DFT results

The (101) face of Zn₃AsP (space group P4₂/nmc) was studied in r²SCAN, where its ionization potential equals 4.65 eV.
Cs6Cd6Te11 (space group Pmc21) was studied in HSE, where its calculated band gap E_g equals 1.32 eV.
The (001) face of PdPtP₄ (space group P2₁/c) was studied in r²SCAN+rVV10, where its surface formation energy equals 1.63 J/m2.
Within r²SCAN, BaOsIrB₂ (space group I4̄m2) is found to have an atomic volume of 18.1 Å3/atom.
Within r²SCAN+U, CaCo₅O₁₀ (space group C2/c) (temperature: 300) is found to have a phonon mean free path at 50% cumulative lattice thermal conductivity at 300 K (BTE, r2SCAN+U) of 35.5 nm.
Within GGA-PBEsol, BaBe₄As₃ (space group P4/mmm) is found to have a compression modulus of 67 GPa.
Ag₂InAlTe₄ (space group I4̄) was studied in HSE, where its calculated band gap E_g equals 1.52 eV.
Within Boltzmann equation in r²SCAN, AuAlO₂ (space group R3̄m) (temperature: 300) is found to have an isotropic average of the lattice thermal conductivity tensor at 300 K (Boltzmann transport, r2SCAN meta-GGA) of 38.84 W/mK, a lowest directional κ_L at 300 K (r2SCAN, phonon BTE) of 35.34 W/mK, a κ_L,max/κ_L,min at 300 K (r2SCAN, BTE) of 1.15, a mean relative phonon linewidth at 300 K (BTE, r2SCAN) of 0.79 % and a r2SCAN BTE coherent share of κ_lat at 300 K of 0.39 %.
Within r²SCAN+rVV10, the (100) face of CdIn₅O₈ (space group F4̄3m) is found to have a surface formation energy of 0.98 J/m2.
CoNiBe2 (space group P4/mmm) was studied in r²SCAN, where its r2SCAN plasma frequency equals 5.53 eV, its electrical resistivity of a square nanowire 8 nm wide at 300 K (r2SCAN) equals 16.5 μΩ·cm, its r2SCAN electron-phonon resistivity at 77 K in the Ziman approximation equals 0.53 μΩ·cm, its r2SCAN Drude scattering time τ at 300 K equals 24.6 fs, its temperature coefficient of the phonon-limited resistivity at 300 K in r2SCAN equals 0.427 % per K and its ratio of the largest to the smallest principal resistivity calculated with r2SCAN equals 1.20.
KNaLiP₇ (space group Pbca) (temperature: 300) was studied in r²SCAN, where its isotropic average of the lattice thermal conductivity tensor at 300 K without isotopic disorder (phonon Boltzmann equation, r2SCAN meta-GGA) equals 0.33 W/mK, its four-phonon scattering rate of heat-carrying phonons normalized to their total rate at 300 K (Boltzmann equation, r2SCAN functional) equals 28.0 % and its Λ at κ_cum/κ_L = 0.5 (r2SCAN phonon BTE, 300 K) equals 3.5 nm.
Within r²SCAN+rVV10, Cs₃AsTe₃ (space group P2₁/c) is found to have an E_f of -0.93 eV/atom.